Compound	Symmetry	Case	Functional	Remark	Result
Ir₄Mn	R3̄m	-	N12	not the ground state	calculated Eg 0.00 eV
Ti₃VC₂P₂	P6̄m2	P6̄m2 ordering, 15% unlike pairs	PBEsol	-	formation energy -1.04 eV atom⁻¹
Cs₂LiYI₆	Fm3̄m	uniaxially strained by +2% along [110]	B1WC	-	calculated Eg 3.98 eV
IrCo₄Ni	P3m1	-	MS-PBEl	-	calculated Eg 0.00 eV